We ran ωB97M-V//ωB97X-D3(BJ) on gaseous SMe (name: methanethiyl radical) and found that its S-centred 3p character of the orbital holding the additional electron in the structurally relaxed anion is 94 %, its H-centred 1s character of the orbital holding the additional electron in the structurally relaxed anion is 4 % and its r_rms of the extra electron's orbital in the relaxed anion is 1.5 Å.